gas-phase reaction AgH → Ag + H
functional: a collision-limit estimate on r2SCAN-D4//PBE0-D3(BJ)
remark: not checked against measurements
log10(k∞,max/s⁻¹) at 200 °C: -10.6
log10(k∞,max/s⁻¹) at 300 °C: -6.1
log10(k∞,max/s⁻¹) at 400 °C: -2.9

O interstitial in amorphous Ga₂O₃, at a site where it relaxes in charge state 0 to a peroxide ion, with O–Ga bonds of 1.97 and 1.98 Å on one O and 1.94 and 1.95 Å on the other
functional: HSE06 (relaxed in HSE06)
remark: a learned potential made the glass; not checked against measurements, and a related check on crystals missed; the RPA puts such levels lower in energy; one site in one model
transition level ε(0/2-) measured down from the CBM: 1.59 eV

In_Bi defect in a free-standing BiOCl monolayer
functional: dielectric-dependent range-separated hybrid r2SCAN
remark: one charge is never the lowest in HSE06 (negative U); such values missed their lab check
transition level ε(0/1-) measured from the VBM: 4.11 eV
transition level ε(0/1-) measured down from the CBM: 0.82 eV
absolute (0/-1) transition level (vacuum level = 0): -4.70 eV
transition level ε(1-/2-) measured from the VBM: 3.85 eV
transition level ε(1-/2-) measured down from the CBM: 1.08 eV
absolute (-1/-2) transition level (vacuum level = 0): -4.96 eV

elementary step Nb(CH₃)₂Cl* + * → Nb(CH₃)₂* + Cl* on NbSi₂(101̄2) with Si termination
functional: rev-vdW-DF2
remark: this method puts whole depositions too far uphill; the surface itself rearranges; a bond is so stretched that an adsorbate may be little more than its pieces
reaction energy with each species adsorbed separately: 0.00 eV

an O vacancy with added N near the interface of amorphous Al2O3 on amorphous InGaZnO4, 1.6 Å into the amorphous InGaZnO4 from interface 2
functional: HSE06
remark: one site in one model; shallow levels aren't counted; includes a wider rearrangement of the stack
stable charge state q at EF = EV (amorphous InGaZnO₄): 4 e
charge state of lowest formation energy at the conduction band minimum of amorphous InGaZnO₄: -1 e

amorphous InGaZnO₄ with 6.9 OH groups/nm², F atom (bonded to Zn and Ga of the surface) of reacted NF3 (split into FNO (with O from the slab, with no bond to the surface), F (on Ga and Zn) and F (on Ga)), coverage 0.86 × 10¹⁴ cm⁻²
functional: r2SCAN ΔSCF on r2SCAN+rVV10 geometries
remark: not checked against measurements; one small patch, and a learned potential made the glass; the surface is metastable, as it has a lower form; other products may be lower
F 1s core-level shift with respect to N-bound F in gaseous NF₃: -4.92 eV
ΔBE_initial(F 1s) vs. F bonded to N in NF₃(g): -3.08 eV
F 1s final-state shift (screening part only) vs. N-bonded F in NF₃(g): -1.84 eV

anatase polymorph of TiO₂, C2/m phase, (101) film, biaxial strain of -1%
functional: r2SCAN+rVV10
remark: not checked against measurements
strain energy referenced to the fully relaxed, stress-free cell: 6.3 meV per formula unit
mean in-plane stress (positive for tension): -3.0 GPa

single W adatom on 1 ML pseudomorphic Nb/Ta(110)
functional: PBEsol
remark: not checked against measurements; the added element's arrangement is assumed
Ea for hopping along the fast-diffusion direction: 0.584 eV

gaseous SiMe2F, name: fluorodimethylsilicon
functional: binary-encounter-Bethe (BEB) theory on Hartree-Fock orbitals with an ωB97M-V threshold
remark: not checked against measurements
total ionization cross section at an incident electron energy of 8 eV: 0.0318 Å²
total ionization cross section at an incident electron energy of 10 eV: 0.338 Å²
total ionization cross section at an incident electron energy of 12 eV: 0.615 Å²
total ionization cross section at an incident electron energy of 15 eV: 1.18 Å²
total ionization cross section at an incident electron energy of 20 eV: 3.16 Å²
total ionization cross section at an incident electron energy of 30 eV: 6.29 Å²

(111)-oriented SrTiO₃/CaZrO₃ perovskite superlattice, alternating layers 1 and 1 cation planes thick, mechanically free
functional: PBEsol
remark: not checked against measurements
total energy minus the combined energy of 0.5 SrTiO₃ and 0.5 CaZrO₃, each in the perovskite structure: 120.0 meV per formula unit

SiBrI₂* → SiI₂* + Br* on the Si-terminated (101̄1) surface of hexagonal MoSi₂
functional: rev-vdW-DF2
remark: this method missed its lab check; the surface itself rearranges
activation energy (Ea) relative to the adsorbed reactant state: 0.32 eV

aqueous [Pb(C₂O₄)(H₂O)₂] complex, distorted seesaw, singlet, ligand bound by 2 carboxyl O; ligand, in any protonation state: oxalate
functional: B3LYP-D4/C-PCM with no outer waters
r(O–H) for the most positive H: 0.972 Å
zero-point energy (ZPE): 189.0 kJ mol⁻¹
coordination number of lead: 4

bare Ir(111), reaction HfCl4 → HfCl3* + Cl*, 1.02 nm² cell, gas at 10 Pa
functional: transition-state theory on rev-vdW-DF2//r2SCAN+rVV10
remark: this method missed its lab check on sticking probabilities
Arrhenius activation energy of the reaction from the adsorbed state at 250 °C: 0.43 eV
base-10 logarithm of the unimolecular rate constant from the adsorbed state in s⁻¹ at 250 °C: 9.2
log10 of the back-reaction rate constant in s⁻¹ at 250 °C: 11.6
log10(forward TOF / s⁻¹) at 250 °C, without the back reaction: 4.1

the gas-phase dissociative electron attachment e⁻ + GaCl3(AsH3) → GaCl2(AsH3)⁻ + Cl
functional: CCSD(T)//ωB97X-D3(BJ)
remark: not checked against measurements
Eth (thermochemical, 0 K): 1.45 eV

H-passivated Si(111) slab, one H per top Si atom, with 3.5 HF per square nanometre adsorbed on it, 1.15 nm² supercell
functional: rev-vdW-DF2//r2SCAN+rVV10
remark: a rebuilt layer, which a real surface needn't reach; r2SCAN+rVV10 missed its lab check on level shifts
vacuum-level shift ΔE_vac from the unmodified surface, with the slab-interior potential as reference: 0.47 eV

MgO (Fm-3m), recoiling Mg atom, bonded to 6 O, 184-atom cell at 0 K, kicked about 3° off [211], 37° from pointing at a bonded neighbour, on a line that passes 1.1 Å from the O atom 3.5 Å ahead, one trajectory after a recoil of 56.3 eV
functional: r2SCAN molecular dynamics
number of magnesium vacancies remaining: 0.00
number of oxygen vacancies remaining: 1
number of displaced atoms remaining (interstitial, off-site or antisite): 2
number of replacement atoms (excluding antisites): 3
final displacement of the primary knock-on atom: 3.0 Å